DFT results

CsRbMgF4 [I4mm] / DFT-r2SCAN / field gradient Vzz (Cs) 1.36 ×10²¹ V/m² / field gradient's asymmetry (Cs) 0.00 / quadrupole coupling size (Cs) 0.113 MHz / highest NQR line (Cs) 0.024 MHz / field gradient Vzz (Rb) 2.41 ×10²¹ V/m² / field gradient's asymmetry (Rb) 0.00
Y3Pd8Cu [R3m] / DFT-r2SCAN / field gradient Vzz (Cu) -1.50 ×10²¹ V/m² / field gradient's asymmetry (Cu) 0.00 / quadrupole coupling size (Cu) 7.98 MHz / highest NQR line (Cu) 3.99 MHz
Ra3SeS2 [P-3m1] / r2SCAN+rVV10 / field gradient Vzz (Se) 0.96 ×10²¹ V/m² / field gradient's asymmetry (Se) 0.00 / field gradient Vzz (S) -0.184 ×10²¹ V/m² / field gradient's asymmetry (S) 0.00 / quadrupole coupling size (S) 0.308 MHz / highest NQR line (S) 0.154 MHz
KPb2 [P6_3/mmc] / DFT-r2SCAN / field gradient Vzz (K) -0.02 ×10²¹ V/m²
Nb4FeNi [P4/mcc] / DFT-r2SCAN / field gradient Vzz (Nb) -4.38 ×10²¹ V/m² / field gradient's asymmetry (Nb) 0.74 / quadrupole coupling size (Nb) 33.9 MHz / highest NQR line (Nb) 5.39 MHz / field gradient Vzz (Fe) -0.32 ×10²¹ V/m² / field gradient's asymmetry (Fe) 0.00
Cs3LiCu2Br8 [C2/m] / r2SCAN+U+rVV10 / field gradient Vzz (Li) 0.013 ×10²¹ V/m² / field gradient's asymmetry (Li) 0.95 / quadrupole coupling size (Li) 0.013 MHz / highest NQR line (Li) 0.007 MHz / field gradient Vzz (Cu) -14.0 ×10²¹ V/m² / field gradient's asymmetry (Cu) 0.76
TbMn2Si2 [I4/mmm] / DFT-r2SCAN / field gradient Vzz (Mn) -0.86 ×10²¹ V/m² / field gradient's asymmetry (Mn) 0.92 / quadrupole coupling size (Mn) 6.86 MHz / highest NQR line (Mn) 1.84 MHz / field gradient Vzz (Si) 1.60 ×10²¹ V/m² / field gradient's asymmetry (Si) 0.14
Ce2BeSiC [P21/m] / DFT-r2SCAN / field gradient Vzz (C) -0.91 ×10²¹ V/m² / field gradient's asymmetry (C) 0.55